Simulation summary

| crystal | space group | system | functional | result |
|---|---|---|---|---|
| CsSrAsO3 | P21/c | - | DFT (r2SCAN) | total magnetic moment per atom 0.00 Bohr magnetons per atom |
| Ag-Au-In compound Ag3Au2In | C2/m | - | DFT (r2SCAN) | total magnetic moment per atom 0.00 Bohr magnetons per atom |
| Al20Si4P15 | I-4m2 | - | DFT (r2SCAN) | total magnetic moment per atom 0.00 Bohr magnetons per atom |
| Cu2B2SeS3 | C2 | (11-1) surface | DFT (r2SCAN) | E_surf 0.32 J/m2 |
| CuNb2HS4 | Pmma | - | DFT (r2SCAN) | theoretical density 4.38 g/cm³; decomposition energy ΔEd (compound minus competing phases) 48 meV per atom; cohesion energy 4.81 eV per atom |
| protactinium iron antimonide PaFeSb | F-43m | (310) face | DFT (r2SCAN) | E_surf 1.00 J/m2 |
| iron nickel boride FeNiB2 | Pmc21 | - | DFT (r2SCAN) | formation energy -0.24 eV per atom |
| ScZr2Nb5Cu4 | P4/mmm | spin-orbit: if heavy | linear response in r2SCAN | electron-phonon interaction constant λ 0.97 |
| nickel zinc nitride Ni3ZnN | Cmcm | - | DFT (r2SCAN) | formation energy -0.08 eV per atom |
| magnesium indium arsenide Mg5InAs | P4/mmm | - | r2SCAN+rVV10, from the optical spectrum | free-carrier plasma energy 5.44 eV |
| VCoGe | F-43m | temperature: 300 | hybrid DFT (HSE06) | HSE06 lattice thermal conductivity κ_lat in the c direction at room temperature from the phonon Boltzmann equation 35.09 W/m·K; HSE06 isotope effect P = κ_pure/κ_nat − 1 on the lattice thermal conductivity at room temperature 7.1 % |
| Ra2HgSn | Amm2 | - | Boltzmann equation in r2SCAN | relative coherence contribution to the lattice thermal conductivity at room temperature (BTE, r2SCAN) 5.65 %; average phonon linewidth-to-frequency ratio at room temperature from the Boltzmann transport equation with r2SCAN 3.67 % |
| AcTiO3 | Pnma | (101) surface | DFT (r2SCAN) | E_vac − EF 2.26 eV |
| lithium indium germanide Li2In3Ge3 | Imm2 | (051) face | DFT (r2SCAN) | E_surf 0.72 J/m2 |
| MgGa2S4 (magnesium thiogallate) | R-3m | - | HSE06+D3 | theoretical energy gap 2.41 eV |
| scandium zirconium nitride Sc3Zr5N8 | R-3m | - | DFT (r2SCAN) | theoretical density 6.18 g/cm³; decomposition energy ΔEd (compound minus competing phases) 25 meV per atom; cohesion energy 6.96 eV per atom; density of states at the Fermi level 0.25 per eV per atom |